Simulation summary

compound	symmetry	case	functional	remark	N(E) within ~0.2 eV of EF [states/eV per atom]
rhombohedral Ag1 Al1(10-11)	R-3m, rhombohedral	slab thickness = 10.2 Å	PBE+D3	doubtful	0.287
Re1 Ti1	-	(010)-oriented slab, ≈9-Å-thick layer, film plane {110} in the underlying cubic frame, outermost Ti exchanged for Nb	LDA	-	0.807